Calculated properties

crystal  space group  functional  result
Cr$_6$Ga$_6$Mn  Immm, #71  LDA  density of states within about 0.4 eV of the Fermi level 0.806 states/eV per atom; spin polarisation near the Fermi level 10.17 %; largest spin moment on one atom 3.201 μB
O$_{12}$OsSb$_6$  R-3, #148  optPBE-vdW  density of states within about 0.4 eV of the Fermi level 0.337 states/eV per atom